DFT-PBEsol run on Ge3Si2C (Imm2, orthorhombic), neutral carbon vacancy (V_C), periodic cell with 30 atoms finished: mean density of states in a window of roughly ±0.4 eV centred on EF = 0.207 states/eV per atom
DFT-PBEsol run on C15 CaPt2 (Fd-3m) finished: mean density of states in a window of roughly ±0.4 eV centred on EF = 0.560 states/eV per atom